Computed values

Crystal	Symmetry	System	Functional	Result
YNi4Ga(010) slab	Cmmm	slab: large	the study of adsorption in BEEF-vdW (on RPBE's structures)	σ_BEEF-vdW(ΔE_ads(H)) 0.08 eV; σ_BEEF-vdW(ΔE_ads(N)) 0.34 eV; BEEF-vdW ensemble uncertainty in the adsorption energy difference between H and N 0.39 eV
RuSi	Pnma	(011) surface	the study of adsorption in BEEF-vdW (on RPBE's structures)	σ_BEEF-vdW(ΔE_ads(H)) 0.11 eV
Nb10O23(001) slab	C2/m	-	the study of adsorption in BEEF-vdW (on RPBE's structures)	σ_BEEF-vdW(ΔE_ads(H)) 0.26 eV
Ni3OsAs4Se4(100) slab	P1	slab: large	the study of adsorption in BEEF-vdW (on RPBE's structures)	σ_BEEF-vdW(ΔE_ads(H)) 0.08 eV; σ_BEEF-vdW(ΔE_ads(S)) 0.12 eV; BEEF-vdW ensemble uncertainty in the adsorption energy difference between H and S 0.07 eV
YAg4SnSb2Te8	C2/m	(121) surface, slab: large	the study of adsorption in BEEF-vdW (on RPBE's structures)	σ_BEEF-vdW(ΔE_ads(H)) 0.10 eV; BEEF-vdW ensemble spread in ΔE_ads(CO) 0.15 eV; BEEF-vdW error estimate for the adsorption energy of H relative to that of CO 0.15 eV
ordered Hf0.25Ti0.75Si(210) slab	Pm	slab: large	the study of adsorption in BEEF-vdW (on RPBE's structures)	σ_BEEF-vdW(ΔE_ads(H)) 0.07 eV
Pd3PtB2	Pm	(10-1) surface, slab: large	the study of adsorption in BEEF-vdW (on RPBE's structures)	σ_BEEF-vdW(ΔE_ads(H)) 0.10 eV; σ_BEEF-vdW(ΔE_ads(S)) 0.10 eV; BEEF-vdW ensemble uncertainty in the adsorption energy difference between H and S 0.13 eV
Ti2CuAuSi2(102) slab	Pmc2_1	-	the study of adsorption in BEEF-vdW (on RPBE's structures)	σ_BEEF-vdW(ΔE_ads(H)) 0.06 eV
Pt3Te2(10-11) slab	R32	slab: large	the study of adsorption in BEEF-vdW (on RPBE's structures)	σ_BEEF-vdW(ΔE_ads(H)) 0.11 eV; BEEF-vdW ensemble spread in ΔE_ads(OOH) 0.34 eV; BEEF-vdW error estimate for the adsorption energy of H relative to that of OOH 0.24 eV
CoGeAs	P21/c	(100) surface	the study of adsorption in BEEF-vdW (on RPBE's structures)	σ_BEEF-vdW(ΔE_ads(H)) 0.09 eV; σ_BEEF-vdW(ΔE_ads(S)) 0.08 eV; BEEF-vdW ensemble uncertainty in the adsorption energy difference between H and S 0.11 eV
NbSi	I41/amd	(112) surface, slab: large	the study of adsorption in BEEF-vdW (on RPBE's structures)	σ_BEEF-vdW(ΔE_ads(H)) 0.06 eV
VGaGe(110) slab	Fdd2	slab: large	the study of adsorption in BEEF-vdW (on RPBE's structures)	σ_BEEF-vdW(ΔE_ads(H)) 0.05 eV; σ_BEEF-vdW(ΔE_ads(N)) 0.23 eV; BEEF-vdW ensemble uncertainty in the adsorption energy difference between H and N 0.22 eV
C54 TiGe2	Fddd	(011) surface, slab: large	the study of adsorption in BEEF-vdW (on RPBE's structures)	σ_BEEF-vdW(ΔE_ads(H)) 0.09 eV; σ_BEEF-vdW(ΔE_ads(N)) 0.34 eV; BEEF-vdW ensemble uncertainty in the adsorption energy difference between H and N 0.34 eV
Ni3InN(130) slab	Cmcm	-	the study of adsorption in BEEF-vdW (on RPBE's structures)	σ_BEEF-vdW(ΔE_ads(H)) 0.15 eV
IrPd21Ge8Te6(001) slab	Cm	-	the study of adsorption in BEEF-vdW (on RPBE's structures)	σ_BEEF-vdW(ΔE_ads(H)) 0.30 eV; σ_BEEF-vdW(ΔE_ads(S)) 0.13 eV; BEEF-vdW ensemble uncertainty in the adsorption energy difference between H and S 0.20 eV